Calculated properties

tetragonal Cd4SeS3 (#139)
functional: HSE06
calculated smallest direct gap: 1.75 eV
calculated fundamental gap including spin–orbit effects: 0.79 eV

rhombohedral Cu3Zn2Al3 (#166)
functional: r2SCAN
average volume per atom: 14.9 A^3/atom